Calculated properties

Np<sub>2</sub>Rh<sub>3</sub>Ir<sub>3</sub> in Pmmm, no. 47 by DFT (r2SCAN) -> states at the Fermi level per eV per atom of its element (Np 6d) 0.32, states at the Fermi level per eV per atom of its element (Np 5f) 1.15, states at the Fermi level per eV per atom of its element (Rh 4d) 0.61, states at the Fermi level per eV per atom of its element (Ir 5d) 0.61
V<sub>3</sub>Rh<sub>2</sub>Ir in Cmmm, no. 65 by DFT (r2SCAN) -> states at the Fermi level per eV per atom of its element (V 3d) 1.14, states at the Fermi level per eV per atom of its element (Rh 4d) 0.39, states at the Fermi level per eV per atom of its element (Ir 5d) 0.33
LaNiCuGa<sub>2</sub> in P4/nmm, no. 129 by DFT (r2SCAN) -> states at the Fermi level per eV per atom of its element (La 5d) 1.07, states at the Fermi level per eV per atom of its element (La 4f) 0.087, states at the Fermi level per eV per atom of its element (Ni 3d) 0.77, states at the Fermi level per eV per atom of its element (Cu 3d) 0.14, states at the Fermi level per eV per atom of its element (Ga 4s) 0.050, states at the Fermi level per eV per atom of its element (Ga 4p) 0.68
Co<sub>2</sub>GaGe in P4/mmm, no. 123 by DFT (r2SCAN) -> states at the Fermi level per eV per atom of its element (Co 3d) 0.38, states at the Fermi level per eV per atom of its element (Ga 4s) 0.034, states at the Fermi level per eV per atom of its element (Ga 4p) 0.14, states at the Fermi level per eV per atom of its element (Ge 4s) 0.058, states at the Fermi level per eV per atom of its element (Ge 4p) 0.13
Ti<sub>2</sub>NbIn in Cmcm, no. 63 by DFT (r2SCAN) -> states at the Fermi level per eV per atom of its element (Ti 3d) 1.25, states at the Fermi level per eV per atom of its element (Nb 4d) 0.78, states at the Fermi level per eV per atom of its element (In 5s) 0.012, states at the Fermi level per eV per atom of its element (In 5p) 0.34
Mg<sub>5</sub>Pd<sub>2</sub>Au in Pbam, no. 55 by DFT (r2SCAN) -> states at the Fermi level per eV per atom of its element (Pd 4d) 0.12, states at the Fermi level per eV per atom of its element (Au 5d) 0.044
CaCuSi in P6<sub>3</sub>/mmc, no. 194 by DFT (r2SCAN) -> states at the Fermi level per eV per atom of its element (Ca 3d) 0.41, states at the Fermi level per eV per atom of its element (Cu 3d) 0.24, states at the Fermi level per eV per atom of its element (Si 3p) 1.08
Sc<sub>2</sub>GeSe in Pmmn, no. 59 by DFT (r2SCAN) -> states at the Fermi level per eV per atom of its element (Sc 3d) 0.19, states at the Fermi level per eV per atom of its element (Ge 4s) 0.001, states at the Fermi level per eV per atom of its element (Ge 4p) 0.15, states at the Fermi level per eV per atom of its element (Se 4p) 0.045
Nb3Ru5B2 in P4/mbm by DFT (r2SCAN) -> states at the Fermi level per eV per atom of its element (Nb 4d) 0.32, states at the Fermi level per eV per atom of its element (Ru 4d) 0.16, states at the Fermi level per eV per atom of its element (B 2p) 0.039
SrAg<sub>4</sub>In<sub>4</sub> in I4/m, no. 87 by DFT (r2SCAN) -> states at the Fermi level per eV per atom of its element (Sr 4d) 0.48, states at the Fermi level per eV per atom of its element (Ag 4d) 0.036, states at the Fermi level per eV per atom of its element (In 5s) 0.090, states at the Fermi level per eV per atom of its element (In 5p) 0.35
Ca<sub>3</sub>CuSn<sub>3</sub> in C2/m, no. 12 by DFT (r2SCAN) -> states at the Fermi level per eV per atom of its element (Ca 3d) 0.20, states at the Fermi level per eV per atom of its element (Cu 3d) 0.10, states at the Fermi level per eV per atom of its element (Sn 5s) 0.014, states at the Fermi level per eV per atom of its element (Sn 5p) 0.31
Cu<sub>4</sub>FeSe<sub>4</sub> in I-42m, no. 121 by DFT (r2SCAN) -> states at the Fermi level per eV per atom of its element (Cu 3d) 0.23, states at the Fermi level per eV per atom of its element (Fe 3d) 0.11, states at the Fermi level per eV per atom of its element (Se 4p) 0.37